Calculated properties

At the DFT (PBEsol) level, a (11-20)-oriented surface of ordered Ga0.75Al0.25As0.75Sb0.25 (R3m) (4.1 Å film) shows a computed band gap of 1.47 eV.

At the SCAN+rVV10 level, the (110) surface of MgRh2Al (P4/mmm) (8.5 Å film) (remark: doubtful: it includes the strain energy of another functional's geometry) shows a surface energy of 2.38 J/m².

At the HISS level, a neutral interstitial C atom in Ru3Si2Ta (P4/mmm) (24-atom cell) shows a density of states within about 0.4 eV of the Fermi level of 0.231 states/eV per atom.

According to hybrid DFT (HSE06), a neutral As-on-P antisite defect (site 2 of 3) in Al6As2P3Sb (Cm) (72-atom cell, from the pure elements) has a formation energy of 0.12 eV.

At the hybrid DFT (HSE06) level, a (001) surface slab of Ag2In (about 12 Å thick ({0001} on the underlying hexagonal axes)) shows a work function of 4.27 eV.

At the hybrid DFT (HSE06) level, a (110)-oriented surface of CaCu3La2 (P4/mmm) (10.0 Å film) (remark: doubtful: it includes the strain energy of another functional's geometry) shows a surface energy of 0.70 J/m².

According to hybrid DFT (HSE06), a (100)-oriented surface of AsIn3P2 (Pmn21) (8.4 Å film) has an electron affinity of 3.75 eV.

At the MACE-MPA-0 (machine-learned potential) level, B substituting for N in Hf4CN (I41md) (1 in 6) shows a substitution energy of 3.13 eV.